According to LDA on r2SCAN+rVV10 geometries, a free-standing (011) film of 8 cation layers cut from polar orthorhombic (Pca21) ZrO2 (polar axis c, with 2 × (O replaced by 2 F) on each face per 38 Å² cell) (remark: not checked against measurements) has an energy of the parent bulk crystal relative to the bulk monoclinic (P21/c) phase of 40.1 meV per cation.
At the LDA on r2SCAN+rVV10 geometries level, a free-standing (010) film of 4 cation layers cut from polar orthorhombic (Pca21) HfO2 (polar axis c, with 2 × (O replaced by 2 F) on each face per 26 Å² cell) (remark: not checked against measurements) shows an energy of the parent bulk crystal relative to the bulk monoclinic (P21/c) phase of 48.6 meV per cation.
According to LDA on r2SCAN+rVV10 geometries, a free-standing (011) slab of polar orthorhombic (Pca21) Hf0.5Zr0.5O2 with 7 cation layers (polar axis c, Hf and Zr in alternate planes, bare) (remark: not checked against measurements) has an energy of the parent bulk crystal relative to the bulk monoclinic (P21/c) phase of 43.3 meV per cation.